Simulation summary

InAl2P3 (Cc, monoclinic) / r2SCAN / calculated least direct gap: 2.15 eV
Sr16YCo7Nb8O48 (Fm-3m, cubic) / r2SCAN+U / volume: 12.1 Å³ per atom
Ag5CdCl8 (I-4) / r2SCAN+rVV10 / density: 5.09 g/cm³ / energy above competing phases: 29 meV/atom / cohesive energy: 2.78 eV/atom / states at Fermi level: 0.54 per eV per atom
CuGe2As3 (Cc) / r2SCAN+rVV10 / elongation of the equilibrium shape: 1.03 / flatness of the equilibrium shape: 1.02 / mean surface energy of the equilibrium shape: 0.874 J/m² / formation energy of a 5 nm particle: 0.092 eV per atom / sphericity of the equilibrium shape: 0.96